Computed values

When CoRuZnGa (I-4m2) is calculated with r2SCAN meta-GGA, the worst-axis resistivity scaling figure of merit ρ_0 × λ is 14.3 ×10⁻¹⁶ Ω m².